DFT results

At the PET-OMat-S (machine-learned potential) level, gamma-Si3N4 (Fd-3m) (+1.6% biaxial strain in the (001) plane) shows a strain energy of 7.373 meV per atom and a mean biaxial stress (tension positive) of 8.459 GPa.
According to PET-OMat-S+D3(BJ) (machine-learned potential), ordered W$_{0.75}$Mo$_{0.25}$Se$_{2}$ (Imm2) (ε$_{biax}$ = -3% in the (010) plane) has a strain energy of 25.71 meV per atom and a mean biaxial stress (tension positive) of -7.230 GPa.
According to PET-OMat-S (machine-learned potential), CuMg$_{3}$O$_{4}$ (Pm$\bar{3}$m) (+1% equibiaxial strain in (001), other strain components zero) has a strain energy of 2.083 meV per atom and a mean biaxial stress (tension positive) of 3.353 GPa.
According to PET-OMAD-S (machine-learned potential), AgLiNb$_{2}$O$_{6}$ (R3) (ε$_{biax}$ = +2.4% in the (0001) plane) has a strain energy of 12.46 meV per atom and a mean biaxial stress (tension positive) of 6.567 GPa.
At the DFT-PBEsol level, As$_{3}$Cl$_{3}$Cs$_{4}$ (Cm) (ε$_{biax}$ = +2% in the (001) plane) shows a strain energy of 0.852 meV per atom and a mean biaxial stress (tension positive) of 0.201 GPa.
According to PET-OMat-S (machine-learned potential), C40 VSi2 (P6422) (-4.5% uniaxial strain along [11-20], other dimensions held) has a strain energy of 31.21 meV per atom and a stress along the uniaxial loading direction (positive for tension) of -18.50 GPa.
According to DFT-PBE, t-HfO$_{2}$ (ε$_{biax}$ = +2% in the (001) plane) has a strain energy of 14.96 meV per atom and a mean biaxial stress (tension positive) of 10.70 GPa.
According to PET-OMAD-S (machine-learned potential), CdO$_{3}$Zn$_{2}$ (Cm) (+1.5% [100]/[010] shear strain) has a strain energy of 0.235 meV per atom and a tangential stress of 0.384 GPa.
According to MACE-MPA-0 (machine-learned potential), InN$_{5}$Sc$_{2}$Y$_{2}$ (I4mm) (ε$_{biax}$ = +2% in the (001) plane) has a strain energy of 10.47 meV per atom and a mean biaxial stress (tension positive) of 6.052 GPa.
At the CHGNet 0.3.0 (machine-learned potential) level, ordered Ge$_{0.5}$Si$_{1.5}$C$_{3}$ (Cm) (ε$_{biax}$ = +1.2% in the (010) plane) (remark: doubtful: it relaxed to a cell whose proportions differ from the given one's by over 8%) shows a strain energy of 4.215 meV per atom and a mean biaxial stress (tension positive) of 5.771 GPa.
At the PET-MAD-S 1.6+D3(BJ) (machine-learned potential) level, In6P4SbAs (C2) (+1.8% shear strain between [100] and [010]) shows a strain energy of 0.876 meV per atom and a tangential stress of 0.621 GPa.
At the DFT (LDA) level, ordered Cd$_{0.5}$Zn$_{0.5}$O (P3m1) (ε$_{biax}$ = -0.75% in the (0001) plane) shows a strain energy of 0.687 meV per atom and a mean biaxial stress (tension positive) of -1.159 GPa.
At the MACE-MPA-0 (machine-learned potential) level, VPtNi (Imm2) (+1% uniaxial strain along [100]) shows a strain energy of 0.997 meV per atom and a stress along the uniaxial loading direction (positive for tension) of 2.361 GPa.
According to PET-OMat-S+D3(BJ) (machine-learned potential), Sc3Ga2N5 (I4/mmm) (-2.4% biaxial strain in the (001) plane) has a strain energy of 16.53 meV per atom and a mean biaxial stress (tension positive) of -11.02 GPa.
According to MACE-MPA-0 (machine-learned potential), FeMnO$_{6}$P$_{2}$ (R3) (ε$_{biax}$ = -0.5% in the (0001) plane) (remark: doubtful: it relaxed to a cell whose proportions differ from the given one's by over 8%) has a strain energy of 0.231 meV per atom and a mean biaxial stress (tension positive) of -0.380 GPa.
According to PBE+D3, Sb2S3 (R-3m) (-0.5% biaxial strain in the (0001) plane) (remark: doubtful: it includes the strain energy of another functional's geometry) has a strain energy of 2.184 meV per atom.